single gas-phase pair of neutral Sn atoms, lowest electronic state found, the interaction energy over the bare nuclei's repulsion by scalar-relativistic r2SCAN (remark: not checked against measurements) → screening function (1.4 Å apart) 0.00187, screening function (1.5 Å apart) 0.00129, screening function (1.6 Å apart) 0.000883, screening function (1.8 Å apart) 0.000376, screening function (2 Å apart) 0.000110, screening function (2.2 Å apart) -4.64e-05
adsorbate-free In2O3(111) (bixbyite), reaction InCl3(PMe3)* + PMe3(g) → InCl3(PMe3)2* at a top In atom (originally bonded to 5 O), 1.78 nm² cell by r2SCAN+rVV10 (remark: not checked against measurements; a state may be metastable) → reaction energy of the ligand's uptake -1.12 eV
hexagonal GaN, Mo(i), net spin 3 μB at charge +3 and 2 μB at charge +2 by DFT-r2SCAN (remark: such values missed their lab check) → emission width at 0 K (electron capture at charge +3) 0.38 eV
bare NiSi(010), in the setting Pnma, whose b is the shortest axis, C atom (in C5CrO5; bonded to O and Cr; one of 4 alike) of reacted Cr(CO)6 (split into C5CrO5 (on Ni and Si) and CO (on Ni)), coverage 0.89 per nm² by RPBE ΔSCF on r2SCAN+rVV10 geometries (remark: not checked against measurements; the thin slab distorts; the surface is metastable, as it has a lower form; other products may be lower) → core-level C 1s binding-energy shift (relative to C bonded to O and Cr in gaseous Cr(CO)6, after adding the adsorbate-free surface's work function) -2.60 eV
reaction Co(iPr-amd)2* → Co(iPr-amd)* + iPr-amd* on Co/Si-terminated CoSi(100), iPr-amd: N,N'-diisopropylacetamidinate by harmonic transition-state theory on r2SCAN+rVV10//rev-vdW-DF2 (remark: the same calculation in rev-vdW-DF2 missed its lab check on barriers; the energy of spin polarization is rev-vdW-DF2's; close to its periodic image, so may depend on the cell's size; may be off by tenths of an eV, from the treatment of spin; may be bound too weakly, as this method favours another spin; the barrier may be far too high, as the path may not begin at the reactant's lowest pose; only an estimate, as no saddle converged; the slab's lower magnetic state isn't used) → log10 of the forward rate constant in s⁻¹ (200 °C) -3.3, log10 of the forward rate constant in s⁻¹ (300 °C) -0.5, log10 of the forward rate constant in s⁻¹ (400 °C) 1.5
the reaction CH2CHCH2* → CH2CH* + CH2* on Si-terminated PtSi(011) (axes b < a < c) by optB88-vdW//rev-vdW-DF2 (remark: the same calculation in rev-vdW-DF2 missed its lab check) → activation barrier from the adsorbed reactant 1.95 eV
gas-phase reaction In(vinyl)Cl2 → InCl2 + vinyl by a collision-limit estimate on ωB97M-V//PBE0-D3(BJ) (remark: not checked against measurements) → log10 of an upper bound on the high-pressure rate constant in s⁻¹ (200 °C) -13.5, log10 of an upper bound on the high-pressure rate constant in s⁻¹ (300 °C) -7.8, log10 of an upper bound on the high-pressure rate constant in s⁻¹ (400 °C) -3.9
α-cristobalite SiO2(101) with 4.9 single silanols per nm², band of the bend of OH bonded to Si (the higher in wavenumber of 2 such; one mode per cell) at the reacting site after the step O-H* + SiPh(OMe)3 → O-SiPh(OMe)2* + MeOH, 1.6 nm² cell by DFT-PBEsol (remark: such values missed their lab check in r2SCAN+rVV10; the product may have lower forms) → harmonic wavenumber 1050 cm-1
antiferrodistortive SrTiO3, Mg(Ti), charge -2, atom: O with 1 Ti at 1.84 Å, 1 Mg at 2.03 Å and 4 Sr at 2.60 to 2.87 Å, 2.0 Å from the defect by DFT-r2SCAN → Bader charge of O (ground state) -1.33 e, change in the Bader charge of O (from the perfect crystal) -0.02 e
gaseous OsBr4, name: osmium tetrabromide by PBE0-D3(BJ)//ωB97X-D3(BJ) (remark: not checked against measurements) → anion vertical detachment energy 4.04 eV
clean Co(0001), S atom (in C6H5S; bonded to C, and to 2 Co of the surface) of reacted PhSH (split into C6H5S (on Co) and H (on Co)), coverage 1.19 per nm² by r2SCAN ΔSCF on r2SCAN+rVV10 geometries (remark: its lab check passed, but had no case like this; other products may be lower) → core-level S 2p3/2 binding energy (from the Fermi level, calibrated to one measured line) 162.29 eV
Cu interstitial in a-Na2Si2O5, charge 0, mean over cells' lowest sites by PBEsol on r2SCAN geometries (remark: not checked against measurements; a learned potential made the glass; charge or spin leaves the guest in some cells) → solution energy (against bulk Cu) 2.62 eV, solution energy (against a free Cu atom) -1.45 eV
low-density amorphous InGaZnO4 (4.75 g/cm³), O atom (neighbours Zn at 1.92 Å (which has 4 O), In at 2.09 Å (4 O), In at 2.45 Å (6 O), In at 2.48 Å (5 O); 2.73 Å from the defect) at an O vacancy (charge +2; the missing O was bonded to 2 In and 1 Zn; nearest metals In at 2.2 Å, Zn at 2.3 Å, In at 2.4 Å, Ga at 3.2 Å and In at 3.5 Å) by LAK with a full core hole on r2SCAN geometries (remark: such values missed their lab check; a learned potential made the glass; includes a lasting rearrangement of the glass) → shift of the onset of the O K-edge absorption (relative to the same atom without the defect) -1.25 eV, shift of the centroid of the O K-edge absorption (relative to the same atom without the defect) 0.03 eV
m-HfO2, Al(Hf)–v(O) pair, charge +2, spin 1/2, on the O site with 3 Hf at a mean 2.08 Å, about C1 symmetry, nucleus: Hf with 7 O at 2.03 to 2.25 Å, 4.69 Å from the atom with the most spin by DD-PBE0 on HSE06 geometries → net spin on the atom (in its Voronoi cell) 0.002 electrons
Cu in Fm-3m, cleavage through a sheet of S on Cu sites in the (111) plane, 4.52 S per nm² or 1 per 4 primitive cells of the plane, neutral cell, cut between atomic planes 2.06 Å apart by PBEsol on rescaled r2SCAN geometries (remark: not checked against measurements) → change in the rigid work of separation per S atom (from the pure crystal's) -1.26 eV, peak traction (in rigid separation, estimated at r2SCAN's peak opening) 17.5 GPa, relative change in the peak traction (from the pure crystal's, estimated at r2SCAN's peak opening) -26.2 %
self-trapped holes (a peroxide at charge +2) in amorphous In-Ga oxide (In:Ga = 2:1), on atoms within a few Å of an O site at the top of the valence band, originally bonded to Ga at 1.88 Å, In at 2.09 Å, In at 2.55 Å, Fermi level at the conduction band minimum, against the perfect film by DFT-HSE06 (remark: a learned potential made the glass; not checked against measurements, and a related check on crystals missed; one site in one model) → formation energy (charge +2) 2.29 eV
amorphous In-Ga-Zn oxide (In:Ga:Zn = 1:3:2), In atom (bonded to 5 O; 3.91 Å from the defect) at interstitial H (charge -1; as a hydroxyl; nearest metals Ga at 2.4 Å, Zn at 2.5 Å, In at 3.1 Å, Ga at 3.4 Å and Zn at 3.7 Å) by DFT-r2SCAN (remark: such values missed their lab check, which had only other elements; a learned potential made the glass; it may ionize in a larger cell; metals trap two of the electrons, and in HSE06 such forms are almost never as stable as charge +1; the sign means little, as η is near 1) → quadrupole coupling C_Q of ¹¹⁵In 184 MHz, field-gradient asymmetry η 0.93
Dy-substituted polar orthorhombic Hf0.5Zr0.5O2 with Dy on 18.8% of cation sites and 4.69% of the O sites vacant to compensate it, stress-free, one quasi-random Hf13Zr13Dy6O61 cell by DFT-r2SCAN (remark: not checked against measurements; the polar phase is strongly distorted; a more distorted form of the stress-free polar phase is lower; uncertain, as one strain is very soft) → Hill bulk modulus 193 GPa, Hill shear modulus 80 GPa
zincblende AlSb, 300 K, relaxation-time approximation by PBEsol (partly with r2SCAN force constants) + Boltzmann transport (3- and 4-phonon and isotope scattering) → phonon frequency (below which 10% of the heat is carried) 0.45 THz, phonon frequency (below which 50% of the heat is carried) 1.3 THz, phonon frequency (below which 90% of the heat is carried) 2.8 THz
pseudomorphic Pd film on V(110) by rev-vdW-DF2 (remark: the same calculation in r2SCAN+rVV10 missed its lab check on wetting) → energy per atom to add monolayer 1 from the unstrained bulk metal (negative if it wets) -0.84 eV, energy per atom to add monolayer 2 from the unstrained bulk metal 0.17 eV, energy per atom to add monolayer 3 from the unstrained bulk metal 0.17 eV, change in surface energy from the first monolayer, against the bulk metal -2.14 J/m², binding energy per atom of the first monolayer against free atoms (positive if bound) 4.86 eV, energy per atom to bury the first monolayer under the substrate's top layer 0.85 eV
reaction Si(OH)3-OHf(OH)3 + HF2⁻ (aqueous Si–O cleavage, Hf silicate cluster model), 3 further explicit waters, etchant at 1 mol/L, associative path by PBE0-D3(BJ)/SMD//B3LYP-D4 (remark: this method missed its lab check; the change with temperature is unreliable; the metal has fewer neighbors than in many solids, so may react far more easily than its film; the metal may hold too few waters; forms with a further bridge, which can be much lower, were left out) → log10 of the Eyring rate per bond in s⁻¹ (80 °C, 1 mol/L of etchant) 3.7
NH2 adsorbed on a freestanding MoS2 monolayer with one S vacancy per 16 top-layer S sites, coverage 0.72 per nm², intact by ωB97M-V//r2SCAN+rVV10 (remark: not checked against measurements) → adsorption energy (negative if bound) -3.79 eV
the aqueous cleavage of the Si-O bond of Si(OH)2-O in the ring Si(OH)2O(SiH2O) (a cluster model of strained SiO2) by water, 3 further explicit waters, in pure water, an alternative to the lowest path found, associative path by DLPNO-CCSD(T)/CBS//B3LYP-D4 plus ωB97M-V/SMD solvation (remark: this method missed its lab check) → Gibbs energy barrier at 25 °C (largest rise from the reactants or any minimum reached first) 41.1 kJ/mol
intermetallic Zr2Ni2Sn in P4/mbm, no. 127 by DFT-r2SCAN (remark: not checked against measurements; the lattice has imaginary phonons at 295 K in one or more functionals) → Fermi surface area summed over both spins 18.3 Å⁻², mean Fermi velocity 4.61 ×10⁵ m/s, density of states at the Fermi level 0.453 states/(eV atom)